Calculated properties

| Formula | Symmetry | Case | Functional | Remark | Result |
|---|---|---|---|---|---|
| Ni6PtGe4 | #156 | +4.5% shear, axes [11-20] and [0001] | SCAN+rVV10 | - | density of states within about 0.4 eV of the Fermi energy 0.572 states/eV per atom |
| NbNiSi | #129 | - | BEEF-vdW | - | V/N 13.8 Å³ per atom |
| CdPbMg2O4 | #25 | - | rev-vdW-DF2 | - | conduction-band effective mass 0.51 mₑ |
| ordered Hf0.25Zr0.75Se3 | #8 | +3% strain applied along the [010] axis | DFT-r2SCAN | - | conduction-band effective mass 0.45 mₑ |
| Sc2SiO | R-3m | - | SCAN+rVV10 | - | V/N 14.6 Å³ per atom |
| TiMoTaO6 | #163 | +1.5% strain applied along the [11-20] axis | DFT-r2SCAN | - | V/N 11.3 Å³ per atom |
| La2Zn2SiGe | #187 | - | PET-OMat-S (machine-learned potential) | without LO-TO splitting | ω_max(Γ) 305 1/cm |
| NbRu2Al | Pm-3m | - | DFT-PBEsol | - | ΔH_f -0.57 eV/atom |